First-principles data

We ran HSE06 on r2SCAN geometries on an O atom (bonded to 2 Ga and 1 Zn at 1.82 to 2.03 Å) (the lower in coupling of 2 such) in amorphous Ga-Zn oxide (Ga:Zn = 2:1) (defect-free, quenched sample 3) (remark: such values missed their lab check; a learned potential made the glass; the sign means little, as η is near 1) and found that its ¹⁷O quadrupolar coupling constant C_Q is -5.35 MHz.

When an O atom (bonded to 1 In and 2 Zn at 1.91 to 2.09 Å) in amorphous indium gallium zinc oxide with an atomic ratio of In:Ga:Zn = 3:1:1 (quenched structure 8, no defects) is calculated with r2SCAN (remark: such values missed their lab check; a learned potential made the glass), the ¹⁷O quadrupolar coupling constant C_Q is 4.87 MHz and the electric field gradient asymmetry parameter is 0.81.

When an O atom (bonded to 1 In and 2 Ga; 3.55 Å from the defect) at interstitial H (charge -1; as a hydroxyl; nearest metals Ga at 2.3 Å, Ga at 2.4 Å, In at 2.7 Å, In at 2.8 Å and In at 3.0 Å) in amorphous In-Ga-Zn oxide (In:Ga:Zn = 2:3:1) is calculated with r2SCAN (remark: such values missed their lab check; a learned potential made the glass; metals trap two of the electrons, and in HSE06 such forms are almost never as stable as charge +1; includes a lasting rearrangement of the glass), the ¹⁷O quadrupolar coupling constant C_Q is 4.32 MHz and the electric field gradient asymmetry parameter is 0.76.

When an O atom (bonded to 4 Zn; 3.73 Å from the defect) at an O vacancy holding two H (charge +2; as one H on metal and a hydroxyl; the missing O was bonded to 1 Ga and 3 Zn; nearest metals Ga at 1.7 Å, Zn at 2.3 Å, Zn at 2.8 Å, Zn at 3.0 Å and Zn at 3.4 Å) in amorphous Ga-Zn oxide (Ga:Zn = 1:2) is calculated with LAK on r2SCAN geometries (remark: such values missed their lab check; a learned potential made the glass), the ¹⁷O quadrupolar coupling constant C_Q is 3.66 MHz.

When an O atom (bonded to 3 In and 1 Zn; 2.72 Å from the defect) at an O vacancy holding two H (charge 0; as two H on metals; the missing O was bonded to 2 In and 1 Zn; nearest metals Zn at 2.0 Å, In at 2.2 Å, In at 2.5 Å, Zn at 2.7 Å and In at 3.5 Å) in a-InZnO (In:Zn = 5:1) is calculated with r2SCAN (remark: such values missed their lab check; a learned potential made the glass; includes a lasting rearrangement of the glass), the ¹⁷O quadrupolar coupling constant C_Q is 2.08 MHz and the electric field gradient asymmetry parameter is 0.11.

When an O atom (bonded to 1 In, 1 Ga and 1 Zn; 3.54 Å from the defect) at interstitial H (charge +1; as a hydroxyl; nearest metals In at 2.5 Å, In at 2.5 Å, In at 2.7 Å, Zn at 3.0 Å and In at 3.3 Å) in amorphous In-Ga-Zn oxide (In:Ga:Zn = 2:1:2) is calculated with HSE06 on r2SCAN geometries (remark: such values missed their lab check; a learned potential made the glass), the ¹⁷O quadrupolar coupling constant C_Q is 4.54 MHz.

When an O atom (bonded to 1 In and 2 Ga; 3.52 Å from the defect) at interstitial H (charge -1; as H on metal; nearest metals Zn at 1.7 Å, In at 2.0 Å, Ga at 3.0 Å, In at 3.3 Å and Zn at 3.4 Å) in amorphous indium gallium zinc oxide with an atomic ratio of In:Ga:Zn = 3:2:1 is calculated with LAK on r2SCAN geometries (remark: such values missed their lab check; a learned potential made the glass; usually not the lowest form at this charge; includes a lasting rearrangement of the glass), the ¹⁷O quadrupolar coupling constant C_Q is 4.35 MHz.

We ran r2SCAN on an O atom (bonded to 2 In, 1 Ga and 1 Zn; to 1 In, 1 Ga and 1 Zn without the defect; 2.70 Å from the defect) at interstitial H (charge -1; as H on metal; nearest metals Zn at 1.6 Å, Ga at 1.8 Å, Ga at 2.6 Å, Ga at 3.2 Å and In at 3.2 Å) in amorphous indium gallium zinc oxide with an atomic ratio of In:Ga:Zn = 1:2:1 (remark: such values missed their lab check; a learned potential made the glass; usually not the lowest form at this charge; includes a lasting rearrangement of the glass) and found that its ¹⁷O quadrupolar coupling constant C_Q is 6.38 MHz and its electric field gradient asymmetry parameter is 0.59.

When an O atom (bonded to 1 In and 3 Zn; 3.99 Å from the defect) at an O vacancy with one H 3.5 Å away (charge -1; as H on metal; the missing O was bonded to 1 In and 3 Zn; the metals nearest to the vacant site are In at 1.6 Å, In at 1.8 Å, Zn at 2.0 Å, Zn at 3.6 Å and In at 3.9 Å) in melt-quenched amorphous InGaZnO4 (quench rate 270 K/ps) is calculated with HSE06 on r2SCAN geometries (remark: such values missed their lab check; a learned potential made the glass; metals trap two of the electrons, and in HSE06 such forms are almost never as stable as charge +1; includes a lasting rearrangement of the glass), the ¹⁷O quadrupolar coupling constant C_Q is 2.20 MHz.

We ran r2SCAN on an O atom (bonded to 1 In and 3 Zn at 1.94 to 2.24 Å) in a-InZnO (In:Zn = 2:1) (quenched structure 4, no defects) (remark: such values missed their lab check; a learned potential made the glass; the sign means little, as η is near 1) and found that its ¹⁷O quadrupolar coupling constant C_Q is -2.31 MHz and its electric field gradient asymmetry parameter is 0.96.

We ran LAK on r2SCAN geometries on an O atom (bonded to 3 In and 1 Ga; 2.61 Å from the defect) at an O vacancy holding one H (charge -1; as H on metal; the missing O was bonded to 2 In and 1 Ga; nearest metals In at 2.0 Å, In at 2.1 Å, Ga at 2.1 Å, Zn at 2.7 Å and Zn at 3.2 Å) in amorphous indium gallium zinc oxide with an atomic ratio of In:Ga:Zn = 2:1:1 (remark: such values missed their lab check; a learned potential made the glass; it may ionize in a larger cell; metals trap two of the electrons, and in HSE06 such forms are almost never as stable as charge +1) and found that its ¹⁷O quadrupolar coupling constant C_Q is -3.59 MHz.

We ran r2SCAN on an O atom (bonded to 2 In, 1 Ga and 1 Zn; 3.33 Å from the defect) at interstitial H (charge +1; as a hydroxyl; nearest metals Zn at 2.4 Å, Zn at 2.4 Å, In at 2.5 Å, In at 2.6 Å and In at 2.7 Å) in amorphous indium gallium zinc oxide with an atomic ratio of In:Ga:Zn = 2:1:3 (remark: such values missed their lab check; a learned potential made the glass) and found that its ¹⁷O quadrupolar coupling constant C_Q is 3.13 MHz and its electric field gradient asymmetry parameter is 0.52.

When an O atom (bonded to 4 Zn; 3.05 Å from the defect) at interstitial H (charge -1; as a hydroxyl; nearest metals Zn at 2.2 Å, Zn at 2.4 Å, Zn at 2.5 Å, Zn at 2.5 Å and Zn at 2.6 Å) in a-InZnO (In:Zn = 1:2) is calculated with HSE06 on r2SCAN geometries (remark: such values missed their lab check; a learned potential made the glass; it may ionize in a larger cell; metals trap two of the electrons, and in HSE06 such forms are almost never as stable as charge +1; includes a lasting rearrangement of the glass), the ¹⁷O quadrupolar coupling constant C_Q is 2.21 MHz.

When an O atom (of a hydroxyl; neighbours Ga at 1.92 Å (which has 5 O), Zn at 2.04 Å (5 O); H at 0.963 Å; 0.96 Å from the defect) at interstitial H (charge -1; as a hydroxyl; nearest metals Zn at 2.5 Å, Ga at 2.5 Å, Ga at 2.5 Å, Ga at 2.6 Å and Ga at 2.8 Å) in amorphous Ga-Zn oxide (Ga:Zn = 5:1) is calculated with r2SCAN (remark: such values missed their lab check; a learned potential made the glass; metals trap two of the electrons; includes a lasting rearrangement of the glass), the ¹⁷O quadrupolar coupling constant C_Q is -7.33 MHz and the electric field gradient asymmetry parameter is 0.83.

We ran HSE06 on r2SCAN geometries on an O atom (bonded to 1 In and 2 Ga; 2.70 Å from the defect) at interstitial H (charge -1; as H on metal; nearest metals Ga at 1.5 Å, In at 2.5 Å, Ga at 2.6 Å, Ga at 3.1 Å and In at 3.4 Å) in a-InGaO (In:Ga = 2:1) (remark: such values missed their lab check; a learned potential made the glass; usually not the lowest form at this charge; includes a lasting rearrangement of the glass) and found that its ¹⁷O quadrupolar coupling constant C_Q is 6.37 MHz.

When an O atom (neighbours Ga at 1.85 Å (which has 3 O), Ga at 1.86 Å (4 O), Ga at 1.97 Å (5 O); 2.76 Å from the defect) at interstitial H (charge -1; as H on metal; nearest metals Ga at 1.6 Å, In at 2.3 Å, Ga at 3.0 Å, In at 3.1 Å and Ga at 3.2 Å) in a-InGaO (In:Ga = 1:5) is calculated with r2SCAN (remark: such values missed their lab check; a learned potential made the glass; usually not the lowest form at this charge), the ¹⁷O quadrupolar coupling constant C_Q is 4.65 MHz and the electric field gradient asymmetry parameter is 0.31.

We ran HSE06 on r2SCAN geometries on an O atom (bonded to 3 In and 1 Ga; to 2 In and 1 Ga without the defect; 3.29 Å from the defect) at interstitial H (charge +1; as a hydroxyl; nearest metals Ga at 2.3 Å, Ga at 2.5 Å, In at 2.7 Å, In at 2.8 Å and Ga at 3.3 Å) in a-InGaO (In:Ga = 1:1) (remark: such values missed their lab check; a learned potential made the glass; includes a lasting rearrangement of the glass) and found that its ¹⁷O quadrupolar coupling constant C_Q is 2.26 MHz.

When an O atom (bonded to 4 In at 2.13 to 2.28 Å) (the lower in coupling of 2 such) in amorphous In2O3 (defect-free, quenched sample 7) is calculated with r2SCAN (remark: such values missed their lab check; a learned potential made the glass), the ¹⁷O quadrupolar coupling constant C_Q is -2.29 MHz and the electric field gradient asymmetry parameter is 0.39.

When an O atom (bonded to 1 Ga and 2 Zn; 3.17 Å from the defect) at an O vacancy holding one H (charge -1; as H on metal; the missing O was bonded to 2 Ga and 2 Zn; nearest metals Zn at 1.3 Å, Ga at 1.9 Å, Ga at 2.4 Å, Zn at 2.5 Å and Zn at 2.9 Å) in amorphous indium gallium zinc oxide with an atomic ratio of In:Ga:Zn = 1:1:4 is calculated with r2SCAN (remark: such values missed their lab check; a learned potential made the glass; metals trap two of the electrons, and in HSE06 such forms are almost never as stable as charge +1), the ¹⁷O quadrupolar coupling constant C_Q is 5.49 MHz and the electric field gradient asymmetry parameter is 0.39.

We ran HSE06 on r2SCAN geometries on an O atom (bonded to 1 In, 2 Ga and 1 Zn at 1.89 to 2.27 Å) in amorphous In-Ga-Zn oxide (In:Ga:Zn = 1:4:1) (defect-free, quenched sample 5) (remark: such values missed their lab check; a learned potential made the glass) and found that its ¹⁷O quadrupolar coupling constant C_Q is -1.74 MHz.

When an O atom (bonded to 1 In and 2 Ga; 2.92 Å from the defect) at an O vacancy holding one H (charge -1; as H on metal; the missing O was bonded to 2 In and 2 Zn; nearest metals In at 1.7 Å, In at 2.1 Å, Zn at 2.3 Å, Zn at 2.3 Å and In at 3.2 Å) in amorphous indium gallium zinc oxide with an atomic ratio of In:Ga:Zn = 4:2:3 is calculated with LAK on r2SCAN geometries (remark: such values missed their lab check; a learned potential made the glass; metals trap two of the electrons, and in HSE06 such forms are almost never as stable as charge +1), the ¹⁷O quadrupolar coupling constant C_Q is 5.12 MHz.

When an O atom (bonded to 3 Ga; 3.68 Å from the defect) at interstitial H (charge -1; as a hydroxyl; nearest metals Ga at 2.4 Å, Ga at 2.5 Å, Ga at 2.5 Å, In at 2.9 Å and Ga at 3.2 Å) in a-InGaO (In:Ga = 1:2) is calculated with HSE06 on r2SCAN geometries (remark: such values missed their lab check; a learned potential made the glass; metals trap two of the electrons, and in HSE06 such forms are almost never as stable as charge +1), the ¹⁷O quadrupolar coupling constant C_Q is 5.47 MHz.

When an O atom (bonded to 2 In, 1 Ga and 1 Zn; 2.68 Å from the defect) at an O vacancy holding two H (charge 0; as two H on metals; the missing O was bonded to 3 In and 1 Zn; nearest metals Zn at 2.3 Å, In at 2.3 Å, In at 2.4 Å, In at 2.5 Å and In at 3.0 Å) in amorphous indium gallium zinc oxide with an atomic ratio of In:Ga:Zn = 1:3:6 is calculated with HSE06 on r2SCAN geometries (remark: such values missed their lab check; a learned potential made the glass), the ¹⁷O quadrupolar coupling constant C_Q is 2.89 MHz.

We ran HSE06 on r2SCAN geometries on an O atom (bonded to 4 In; 2.65 Å from the defect) at an O vacancy with one H 3.5 Å away (charge -1; as H on metal; the missing O was bonded to 2 In and 1 Ga; the metals nearest to the vacant site are In at 1.7 Å, In at 1.8 Å, In at 2.1 Å, In at 3.0 Å and In at 3.6 Å) in amorphous In-Ga-Zn oxide (In:Ga:Zn = 4:1:1) (remark: such values missed their lab check; a learned potential made the glass; it may ionize in a larger cell; metals trap two of the electrons, and in HSE06 such forms are almost never as stable as charge +1) and found that its ¹⁷O quadrupolar coupling constant C_Q is 2.10 MHz.